{"formula": "RuSbAs", "sg": "No. 14", "case": "(010) facet, slab thickness = 16.1 Å", "xc": "TM", "E_vac − E_VBM [eV]": 4.89}
{"formula": "BaGaAlTe₄ (barium gallium aluminum telluride)", "sg": "No. 125", "case": "(100) facet, slab thickness = 12.6 Å", "xc": "GGA-PBEsol", "E_vac − E_VBM [eV]": 5.34}
{"formula": "K2AgAuS2", "sg": "C2/m", "case": "(010) surface, 9.5 Å film", "xc": "r²SCAN", "E_vac − E_VBM [eV]": 4.61}
{"formula": "YSc₂N₃ (yttrium scandium nitride)", "sg": "No. 59", "case": "(100) facet, slab thickness = 9.7 Å", "xc": "GGA-PBEsol", "E_vac − E_VBM [eV]": 2.99}
{"formula": "Pb4SnS5", "sg": "I4/m", "case": "(100) surface, 18.6 Å film", "xc": "r2SCAN+rVV10", "remark": "doubtful: the cells may differ in a second way, such as a distortion that only some of them made, so their differences needn't come from the stated change", "E_vac − E_VBM [eV]": 4.60}
{"formula": "SnGeSi₄", "sg": "No. 119", "case": "(100) facet, 4.0 Å layer with hydrogen surface passivation", "xc": "r²SCAN", "E_vac − E_VBM [eV]": 4.87}
{"formula": "Zn₂MgS₂Se", "sg": "No. 44", "case": "(010) facet, slab thickness = 11.8 Å", "xc": "r2SCAN+D3(BJ)-ATM", "E_vac − E_VBM [eV]": 6.21}
{"formula": "MgTe (magnesium telluride)", "sg": "No. 59", "case": "(010) facet, slab thickness = 21.0 Å", "xc": "DFT-LDA", "E_vac − E_VBM [eV]": 5.89}